DFT results

| crystal | space group | method | remark | magnitude of the spin polarisation P at the Fermi energy [%] |
|---|---|---|---|---|
| Al2Sn3N4 | P3m1 | r2SCAN+rVV10 | the magnetic order is undecided | 4 |
| CoAgAs | P2$_1$/c | r2SCAN+rVV10 | - | 31 |